Simulation summary

Within r2SCAN+rVV10, BCoSr [P4/nmm, tetragonal] is found to have a formation energy per atom of -0.22 eV/atom.

Within r2SCAN, of the electrons alone, at long wavelengths, Al2KNaO8Si2 [P1, triclinic] is found to have a refractive index of 1.539 and a refractive index anisotropy (Δn) of 0.009.

BiHo6O6Sb [Cm, monoclinic] was studied in r2SCAN, where its ρ equals 9.22 g/cc and its energy above the convex hull of competing phases equals 36 meV per atom.

AgNaO4Rh2 [P2/m, monoclinic] was studied in r2SCAN, where its formation energy per atom equals -0.94 eV/atom.

Cu2LiO4Y [P4/mmm, tetragonal] was studied in r2SCAN, where its ρ equals 5.49 g/cc, its energy above the convex hull of competing phases equals 98 meV per atom and its energy of cohesion equals 4.99 eV/atom.

Within r2SCAN, LiBiS2 [Fd-3m] is found to have a mean atomic volume of 21.6 Å^3/atom.

A15 Mo3Pt [Pm-3n, cubic] was studied in anisotropic Eliashberg theory in PBEsol, where its anisotropic Eliashberg T_c equals 9.2 K. When Mo3Pt (Pm-3n) is measured, the superconducting temperature is 4.56 K (A15).

Within r2SCAN, of the electrons alone, at long wavelengths, CI2Y2 [R-3m, rhombohedral] is found to have a refractive index of 2.780 and a refractive index anisotropy (Δn) of 0.605.

OsScTcW [Pmma, orthorhombic] was studied in r2SCAN, where its magnetic moment equals 0.00 μ_B/atom.

delafossite cuprous aluminate [R-3m, rhombohedral] was studied in DD-r2SCANH with spin-orbit coupling, where its energy by which the lowest direct gap exceeds the band gap with the DD-r2SCANH functional equals 0.49 eV.

Within r2SCAN+rVV10, C2N4Zr [C2/c, monoclinic] is found to have a formation energy per atom of -0.59 eV/atom.

SiYZn [P-6m2, hexagonal] was studied in r2SCAN+rVV10, where its energy width of the hyperbolic regime equals 0.00 eV, its C* (CIE L*C*h) equals 6, its L* equals 73, its a* (CIE 1976 L*a*b*) equals -1, its b* equals 6 and its minimum plasma energy over polarizations equals 4.06 eV.